First-principles data

alpha-quartz silica, Y_Si, charge 0, spin 1/2, about C1 symmetry, nucleus: Y with 6 O at 2.02 to 2.88 Å, part of the defect, 2.59 Å from the atom with the most spin | DD-PBE0 on HSE06 geometries (remark: the isotropic part lacks core polarization) | ⁸⁹Y isotropic hyperfine coupling constant 3.13 MHz | A_dip(⁸⁹Y) (A∥ = A_iso + 2A_dip) -0.02 MHz
baddeleyite-type hafnium oxide, Y_Hf, charge 0, spin 1/2, about C1 symmetry, nucleus: Y with 7 O at 2.16 to 2.37 Å, part of the defect, 2.37 Å from the atom with the most spin | DFT-HSE06 (remark: a lower, rearranged state exists; the isotropic part lacks core polarization) | ⁸⁹Y isotropic hyperfine coupling constant 2.83 MHz | A_dip(⁸⁹Y) (A∥ = A_iso + 2A_dip) -0.14 MHz
C-type yttrium oxide, H_i, charge 0, spin 1/2, about C3 symmetry, nucleus: Y with 6 O at 2.25 to 2.32 Å, 4.14 Å from the atom with the most spin, mean of 3 alike | r²SCAN on HSE06 geometries (remark: this charge is never the stable one; the isotropic part lacks core polarization) | ⁸⁹Y isotropic hyperfine coupling constant -0.22 MHz | A_dip(⁸⁹Y) (A∥ = A_iso + 2A_dip) -0.20 MHz
beta-silicon nitride, Y_Si, charge -2, spin 1/2, about Cs symmetry, nucleus: Y with 5 N at 2.11 to 2.75 Å, part of the defect and with the most spin | PBEsol on HSE06 geometries (remark: hardly checked against measurements for such a metal; this charge is never the stable one; the orbital term is left out, and may be large; the isotropic part lacks core polarization) | ⁸⁹Y isotropic hyperfine coupling constant -16.2 MHz | A_dip(⁸⁹Y) (A∥ = A_iso + 2A_dip) -5.90 MHz
4H-SiC (P63mc), Y on Si's site, 4H polytype, charge 0, spin 1/2, on the quasi-cubic site of Si, about Cs symmetry, nucleus: Y with 5 C at 2.20 to 2.91 Å, part of the defect, 2.23 Å from the atom with the most spin | DD-PBE0 on HSE06 geometries (remark: the isotropic part lacks core polarization) | ⁸⁹Y isotropic hyperfine coupling constant 0.53 MHz | A_dip(⁸⁹Y) (A∥ = A_iso + 2A_dip) -12.9 MHz
anatase titanium dioxide (I41/amd), Y_Ti, charge +1, spin 1, about D2d symmetry, nucleus: Y with 6 O at 2.14 to 2.33 Å, part of the defect, 2.33 Å from the atom with the most spin | DD-PBE0 on HSE06 geometries (remark: a lower, rearranged state exists; the isotropic part lacks core polarization) | ⁸⁹Y isotropic hyperfine coupling constant 4.72 MHz | A_dip(⁸⁹Y) (A∥ = A_iso + 2A_dip) 0.31 MHz
diamond cubic silicon, Y_i, charge 0, spin 3/2, about Td symmetry, nucleus: Y with 10 Si at 2.56 to 2.84 Å, part of the defect and with the most spin | PBEsol on HSE06 geometries (remark: hardly checked against measurements for such a metal; the ground state is unsure; probably depends on the cell's size; the orbital term is left out, and may be large; the isotropic part lacks core polarization) | ⁸⁹Y isotropic hyperfine coupling constant 0.30 MHz | A_dip(⁸⁹Y) (A∥ = A_iso + 2A_dip) 0.00 MHz